Calculated properties

At the HSE06 hybrid DFT level, the (100) surface of Zr6MoAg [C2/m] (9.3 Å film) (remark: doubtful: it includes the strain energy of another functional's geometry) shows a surface energy σ of 1.57 J/m^2.
According to r2SCAN+rVV10, a (100)-oriented Sc4Ru3Fe surface [I4/mmm, no. 139] (t_film = 11.2 Å) (remark: doubtful: it includes the strain energy of another functional's geometry) has a surface energy σ of 2.13 J/m^2.
At the r2SCAN meta-GGA level, a (0001)-oriented MoPd2 surface [R-3m, no. 166] (t_film = 20.2 Å) shows a surface energy σ of 1.19 J/m^2.
According to PET-OMat-S (machine-learned potential), a (10-10)-oriented RhGe4 surface [P3_121, no. 152] (t_film = 14.3 Å) has a surface energy σ of 0.91 J/m^2.
At the HSE06 hybrid DFT level, the (010) surface of TiCoSi [P21/m] (5.5 Å film) (remark: doubtful: it includes the strain energy of another functional's geometry) shows a surface energy σ of 2.90 J/m^2.
According to DFT (PBEsol), a (110)-oriented Mg2TaN3 surface [C2/c, no. 15] (t_film = 14.9 Å) has a surface energy σ of 1.55 J/m^2.
At the r2SCAN meta-GGA level, a (001)-oriented WRh4Pt4 surface [I4/mmm, no. 139] (t_film = 3.9 Å) shows a surface energy σ of 2.49 J/m^2.
At the DFT-LDA level, a (001)-oriented LaAlGe2 surface [Cmcm, no. 63] (t_film = 7.1 Å) (remark: doubtful: it includes the strain energy of another functional's geometry) shows a surface energy σ of 0.61 J/m^2.
At the r2SCAN+D3(BJ) level, a (110)-oriented Mg4ZrZn5 surface [P4/mmm, no. 123] (t_film = 4.5 Å) (remark: doubtful: it includes the strain energy of another functional's geometry) shows a surface energy σ of 1.17 J/m^2.
At the DFT (PBEsol) level, a (001)-oriented W2Mo surface [I4/mmm, no. 139] (t_film = 9.4 Å) shows a surface energy σ of 4.34 J/m^2.
At the PBEsol+SOC level, a (100)-oriented Ta2VO6 surface [P4_2/mnm, no. 136] (t_film = 7.1 Å) (remark: not the ground state; doubtful: it includes the strain energy of another functional's geometry) shows a surface energy σ of 1.19 J/m^2.
At the HSE06 hybrid DFT level, the (11-20) surface of Ge4S2SeTe [R3m] (7.8 Å film) shows a surface energy σ of 0.13 J/m^2.
According to DFT (PBEsol), a (11-20)-oriented Cd5S3Te2 surface [R3m, no. 160] (t_film = 6.4 Å) has a surface energy σ of 0.32 J/m^2.
According to DFT (PBEsol), a (11-20)-oriented Nb4AgSnC2 surface [P-6m2, no. 187] (t_film = 6.3 Å) has a surface energy σ of 2.33 J/m^2.
At the EAM (force field) level, a (010)-oriented Ag2Cu7Al3 surface [Imm2, no. 44] (t_film = 16.6 Å) shows a surface energy σ of 1.50 J/m^2.
At the DFT-LDA level, a (110)-oriented rock-salt PbTe surface [Fm-3m, no. 225] (t_film = 6.8 Å) (remark: doubtful: it includes the strain energy of another functional's geometry) shows a surface energy σ of 0.58 J/m^2.
At the HSE06 hybrid DFT level, a (010)-oriented MgCd2SSe2 surface [Cmc2_1, no. 36] (t_film = 10.9 Å) shows a surface energy σ of 0.38 J/m^2.
At the DFT (PBEsol) level, a (001)-oriented TaTi2O6 surface [P4_2/mnm, no. 136] (t_film = 13.4 Å) (remark: doubtful) shows a surface energy σ of 1.26 J/m^2.
According to MACE-MPA-0 (machine-learned potential), a (100)-oriented V3Mo4 surface [I4/mmm, no. 139] (t_film = 4.6 Å) has a surface energy σ of 3.22 J/m^2.
According to HISS, the (001) surface of Ba4PdAu [C2/c] (6.4 Å film) (remark: doubtful: it includes the strain energy of another functional's geometry) has a surface energy σ of 0.30 J/m^2.
According to r2SCAN meta-GGA, a (10-10)-oriented MgCdZnSe3 surface [P6_3mc, no. 186] (t_film = 3.6 Å) has a surface energy σ of 0.32 J/m^2.
At the HSE06 hybrid DFT level, the (001) surface of MgYRh [Pnma] (12.7 Å film) (remark: doubtful: it includes the strain energy of another functional's geometry) shows a surface energy σ of 1.19 J/m^2.
At the r2SCAN meta-GGA level, a (110)-oriented Ta6Ru5Rh surface [C2/m, no. 12] (t_film = 8.1 Å) shows a surface energy σ of 3.17 J/m^2.
According to HSE06 hybrid DFT, a (11-20)-oriented Mg2Cd3S4Te surface [R3m, no. 160] (t_film = 4.2 Å) has a surface energy σ of 0.31 J/m^2.
According to HISS, a (101)-oriented MoRu3Al2 surface [P4/mmm, no. 123] (t_film = 8.5 Å) (remark: doubtful: it includes the strain energy of another functional's geometry) has a surface energy σ of 3.22 J/m^2.
According to DFT (PBEsol), the (100) surface of BaAu2BiSb [P4/nmm] (7.4 Å film) has a surface energy σ of 0.57 J/m^2.
According to r2SCAN+rVV10, the (11-20) surface of YCu3P2 [P-3m1] (5.9 Å film) has a surface energy σ of 1.43 J/m^2.
At the r2SCAN+SOC level, the (100) surface of Sr2PtZn [P21/m] (11.5 Å film) shows a surface energy σ of 0.56 J/m^2.
According to r2SCAN+rVV10, a (10-10)-oriented MgYNi2Si2 surface [P-3m1, no. 164] (t_film = 7.0 Å) (remark: doubtful: it includes the strain energy of another functional's geometry) has a surface energy σ of 2.25 J/m^2.
According to r2SCAN meta-GGA, a (010)-oriented Hf2WTiO8 surface [Imm2, no. 44] (t_film = 10.1 Å) (remark: doubtful) has a surface energy σ of 0.90 J/m^2.
According to DFT (PBEsol), a (010)-oriented MgZn3S4 surface [Cm, no. 8] (t_film = 7.7 Å) has a surface energy σ of 0.49 J/m^2.
According to vdW-DF2, a (100)-oriented AgInS2 surface [Pna2_1, no. 33] (t_film = 3.5 Å) (remark: doubtful: it includes the strain energy of another functional's geometry) has a surface energy σ of 0.31 J/m^2.